Formula  System  Functional  Distance between the Ru-Ru neighbours that the load stretches most (at 0% strain) [Å]  Radius of the largest void, to the nearest nucleus (at 0% strain) [Å]
(10-15) symmetric tilt boundary of hcp ruthenium with tilt axis [1-210]  pulled along its normal at 0 K with the lateral lattice held, 60-site bicrystal 2.7 Å across at its narrowest with boundaries 12 Å apart, 450 eV cutoff, strain counted from the clean bicrystal's length  r²SCAN  2.93  2.1